DFT results

At the HSE level, Si on Ga's site near the interface of Si3N4 on the polar faces of GaN (1.5 Å into the GaN from interface 2, the N face, (000-1), of GaN against Si3N4, at a site bonded to 4 N) (remark: one site in one model; shallow levels aren't counted) shows a charge state with the lowest formation energy at every Fermi level in the GaN gap of 1 e.
According to TASK, Si_Ga near the Al2O3/GaN(0001) interface (at a depth of 3.5 Å in GaN, measured from interface 1 between its Ga face (0001) and Al2O3) (remark: one site in one model; shallow levels aren't counted) has a charge state with the lowest formation energy at every Fermi level in the GaN gap of 1 e.